{"formula": "CrSbF10", "sg": "P21/c, #14", "xc": "hybrid DFT (HSE06)", "magnitude of the largest Cr magnetic moment within atomic spheres [Bohr magnetons]": 0.82}
{"formula": "SrBiFeTiO6", "sg": "R3, #146", "xc": "hybrid DFT (HSE06)", "magnitude of the largest Fe magnetic moment within atomic spheres [Bohr magnetons]": 4.01, "magnitude of the largest O magnetic moment within atomic spheres [Bohr magnetons]": 0.11}
{"formula": "monoclinic LuNiO3", "lab value": "ordered moment 1.4 μB (monoclinic P21/n, for Ni, larger-moment Ni site, charge-ordered)", "xc": "hybrid DFT (HSE06)", "magnitude of the largest Ni magnetic moment within atomic spheres [Bohr magnetons]": 1.57}
{"formula": "Ce2UO6", "sg": "P-3m1, #164", "xc": "hybrid DFT (HSE06)", "magnitude of the largest U magnetic moment within atomic spheres [Bohr magnetons]": 0.87, "magnitude of the largest Ce magnetic moment within atomic spheres [Bohr magnetons]": 0.50}
{"formula": "Ba4InIrO8", "sg": "Cmmm, #65", "xc": "hybrid DFT (HSE06)", "magnitude of the largest Ir magnetic moment within atomic spheres [Bohr magnetons]": 0.90, "magnitude of the largest O magnetic moment within atomic spheres [Bohr magnetons]": 0.18}
{"formula": "Cs2MnO4", "sg": "Pnma, #62", "xc": "hybrid DFT (HSE06)", "magnitude of the largest Mn magnetic moment within atomic spheres [Bohr magnetons]": 0.82}
{"formula": "Li2MnRuO6", "sg": "C2, #5", "xc": "hybrid DFT (HSE06)", "magnitude of the largest Mn magnetic moment within atomic spheres [Bohr magnetons]": 2.58, "magnitude of the largest Ru magnetic moment within atomic spheres [Bohr magnetons]": 1.00, "magnitude of the largest O magnetic moment within atomic spheres [Bohr magnetons]": 0.14}
{"formula": "LaNbVO6", "sg": "C2, #5", "xc": "hybrid DFT (HSE06)", "magnitude of the largest V magnetic moment within atomic spheres [Bohr magnetons]": 0.78}
{"formula": "NiGeF6", "sg": "R-3, #148", "xc": "hybrid DFT (HSE06)", "magnitude of the largest Ni magnetic moment within atomic spheres [Bohr magnetons]": 1.78}
{"formula": "RaGd2CoO5", "sg": "Immm, #71", "xc": "hybrid DFT (HSE06)", "magnitude of the largest Gd magnetic moment within atomic spheres [Bohr magnetons]": 6.88, "magnitude of the largest Co magnetic moment within atomic spheres [Bohr magnetons]": 2.49}
{"formula": "C6H6Cl2CuN4", "sg": "P-1, #2", "xc": "hybrid DFT (HSE06)", "magnitude of the largest Cu magnetic moment within atomic spheres [Bohr magnetons]": 0.68}
{"formula": "CrO(PO4)", "sg": "P-1, #2", "xc": "hybrid DFT (HSE06)", "magnitude of the largest Cr magnetic moment within atomic spheres [Bohr magnetons]": 0.86, "magnitude of the largest O magnetic moment within atomic spheres [Bohr magnetons]": 0.22}